| Crystal | System | Theory | WBI(Si–Ge_leaving) | IAO atomic charge at the Si centre [e] | Charge of the departing Ge atom in the intrinsic atomic orbital basis [e] | Wiberg bond index of the forming Si–O bond |
|---|---|---|---|---|---|---|
| the first transition state in the aqueous oxidation of the Si-Ge bond of SiH(OH)2-GeH3 (a cluster model of SiGe) by H2O2 with HCl | 3 further explicit waters, etchant at 1 mol/L, its parts already together, multistep oxidation; at this point: Si-O forms and H transfer | ωB97M-V/SMD//B3LYP-D4 | 0.92 | 1.23 | 0.17 | 0.26 |